{"formula": "Ag2ScCrO4", "sg": "R-3m", "case": "double counting: following, kelvin: 600", "xc": "PBEsol+DMFT at 600 K, paramagnetic", "paramagnet's gap by DMFT [eV]": 2.1, "paramagnet's largest lasting local moment along one axis by DMFT [μB]": 2.9, "largest instantaneous local moment along one axis by DMFT [μB]": 3.08}
{"formula": "hexagonal yttrium sesquioxide", "sg": "P-3m1", "xc": "r2SCAN+rVV10", "net moment [μB per atom]": 0.00}